First-principles data

AlF3/Mo(111) was studied in r2SCAN+rVV10//rev-vdW-DF2 (remark: the same calculation in rev-vdW-DF2 missed its lab check), where its surface binding energy of the adsorbate, Eb (negative if bound) equals -3.82 eV and its formation energy with Al(s), HF(g) and H2(g) as reference states equals -7.61 eV.

Within PBE0-D3(BJ), the gas-phase reaction Mo(MeCp)(CO)2(NO) → Mo(MeCp)(CO)(NO) + CO (remark: this method missed its lab check) is found to have a bond dissociation enthalpy (BDE) at 298 K of 227.9 kJ/mol and a ΔrS(298 K, 1 bar) of 153 J/(mol K).

Within rev-vdW-DF2, breakdown of NH2NH already adsorbed on N/Ti-terminated TiN(100) into NH2* and NH* (remark: not checked against measurements) is found to have a ΔE_rxn (species adsorbed separately) of -0.65 eV.

The reaction SiH2Cl2(g) → SiH2Cl* + Cl* (dissociative adsorption) at two bonded surface atoms (bare Ge and bare Ge) on H-covered Si(110) surface, apart from the reacting sites (slab model with a 1.25 nm² lateral cell) was studied in HSE06-D3(BJ)//r2SCAN+rVV10 (remark: r2SCAN+rVV10 missed its lab check on barriers), where its activation energy from the adsorbed state equals 0.38 eV, its relative energy of the transition state (zero = separated reactants) equals -0.12 eV, its activation energy for the back reaction equals 1.71 eV and its overall energy barrier (largest rise from any state to a later one) equals 0.38 eV.

an isolated pair of neutral Be and Te atoms (lowest electronic state found, classical scattering by the repulsive part of the potential, Te striking Be at rest, by laboratory energy) was studied in scalar-relativistic r2SCAN (remark: not checked against measurements), where its stopping cross section due to elastic nuclear collisions at 1516 eV equals 477 eV Å², its stopping cross section due to elastic nuclear collisions at 4548 eV equals 775 eV Å², its stopping cross section due to elastic nuclear collisions at 15159 eV equals 1140 eV Å² and its stopping cross section due to elastic nuclear collisions at 45476 eV equals 1410 eV Å².

a free-standing (110) slab of tetragonal (P42/nmc) ZrO2 with 6 cation layers (Miller indices refer to a 3.6 × 3.6 × 5.2 Å cell, 1 O per 26 Å² cell on each surface replaced by 2 Cl each) was studied in one-shot HSE06 on r2SCAN+rVV10 orbitals and geometries (remark: not checked against measurements), where its E_rel of the parent crystal (reference: bulk monoclinic P21/c) equals 96.6 meV per cation.

Within ωB97X-D3(BJ), gaseous [(AlH3)2]⁺ (doublet, cation of: aluminium trihydride dimer) is found to have an Al–Al distance of 2.520 Å and a shortest aluminum–hydrogen distance of 1.555 Å.

Within hybrid DFT (HSE06), Sc,V-codoped polar orthorhombic ZrO2 (Pca2₁) with 6.25% Sc and 6.25% V on the cation sites (zero pressure, one Zr28Sc2V2O64 SQS) (remark: the polar phase is strongly distorted) is found to have a mean static dielectric constant at fixed strain of 31.3, a clamped static relative permittivity along a (long axis) of 22.2, a static dielectric constant along b at fixed strain of 34.5 and a κ along the polar axis c (static, fixed strain) of 37.3.

The ligand transfer F* + Hacac → acac* + HF, which hands acac to a top Si atom (originally bonded to 3 O and 1 F) on amorphous SiO2 (4.1 F nm⁻²) (periodic surface cell, 1.45 nm² in area) was studied in rev-vdW-DF2//r2SCAN+rVV10 (remark: r2SCAN+rVV10 missed its lab check on barriers; a higher saddle may lie on the way; one patch of a glass that a learned potential made), where its activation energy from the adsorbed state equals 1.08 eV, its apparent activation barrier relative to the separated reactants equals 0.51 eV, its reverse activation barrier relative to the adsorbed products equals 0.17 eV and its highest overall barrier between any state and a later state, with the desorption step counted equals 1.12 eV.

W(CH3)2(ads) → W(CH2)(CH3)(ads) + H(ads) on the W(110) surface was studied in rev-vdW-DF2, where its TS C···H distance (bond cleavage) equals 1.62 Å, its ν‡ (magnitude of the imaginary frequency, fixed slab) equals 895 cm^-1, its net charge on the adsorbate at the saddle point (Bader partitioning) equals -0.71 e and its zero-point energy correction to the forward activation energy equals -0.13 eV.

the gas-phase dissociation ScHEt2 → ScHEt + C2H5 was studied in PBE0-D3(BJ)//ωB97X-D3(BJ) (remark: not checked against measurements), where its D_0 equals 2.76 eV.

Within r2SCAN with HSE06 band edges, N_i in ordered Hf0.5Zr0.5O2 (space group #65) (remark: a lower state may be missing; a charge may not be stable; the host's gap may be too narrow) is found to have an ε(+/2+) − Ev of 1.59 eV, an Ec − ε(+/2+) of 3.71 eV, an ε(0/+) − Ev of 1.83 eV, a donor ionization energy (0/+) of 3.47 eV, an acceptor ionization energy (-/0) of 2.00 eV and an Ec − ε(-/0) of 3.29 eV.